Computed values

Within DFT-PBEsol, Hg7Se2Te5 (#160) is found to have a lowest optical phonon frequency at Γ (imaginary shown as negative) of 13.23 cm^-1.
Within rVV10, HfTeSe (C2/m) (-0.75% biaxial strain in the (100) plane) is found to have a lowest optical phonon frequency at Γ (imaginary shown as negative) of 53.65 cm^-1.
CsBiF4 (P4/mmm) was studied in SevenNet-l3i5 (machine-learned potential), where its lowest optical phonon frequency at Γ (imaginary shown as negative) equals -68.60 cm^-1.
B2S3 (#36) (-0.5% [100] uniaxial strain) was studied in r2SCAN+D3(BJ), where its lowest optical phonon frequency at Γ (imaginary shown as negative) equals 164.4 cm^-1, its direction-averaged optical dielectric constant equals 6.799 and its static refractive index n(0) averaged over directions equals 2.608.
Within DFT-PBEsol, ordered Ba5Mg0.5Cd0.5 (#139) is found to have a lowest optical phonon frequency at Γ (imaginary shown as negative) of 27.17 cm^-1.
ordered Ta0.5Nb0.5W2 (#164) was studied in DFT-PBEsol, where its lowest optical phonon frequency at Γ (imaginary shown as negative) equals 147.1 cm^-1, its phonon resistivity ρph perpendicular to c at T = 300 K equals 3.730 uOhm cm, its c-axis electron-phonon resistivity at 300 K equals 3.912 uOhm cm, its electron-phonon coupling constant λ equals 0.195 and its electron mean free path at 300 K equals 23.45 nm.
Within optB88-vdW, Co2RuW (#123) is found to have a lowest optical phonon frequency at Γ (imaginary shown as negative) of 117.7 cm^-1.
Within DFT-PBEsol, GaB3N3As (#156) is found to have a lowest optical phonon frequency at Γ (imaginary shown as negative) of 108.0 cm^-1.
CuCd2Ti6 (#69) (+0.75% [010] uniaxial strain) was studied in DFT-r2SCAN, where its lowest optical phonon frequency at Γ (imaginary shown as negative) equals 85.87 cm^-1.
AlZr2Ag (#123) was studied in BEEF-vdW, where its lowest optical phonon frequency at Γ (imaginary shown as negative) equals 106.5 cm^-1.
Within PET-MAD-S 1.6 (machine-learned potential), Ga3Ag2Ca (#191) is found to have a lowest optical phonon frequency at Γ (imaginary shown as negative) of 23.52 cm^-1.
Ir3Au (R-3m) (+2% biaxial strain in the (0001) plane) was studied in DFT-HSE06, where its lowest optical phonon frequency at Γ (imaginary shown as negative) equals 63.46 cm^-1.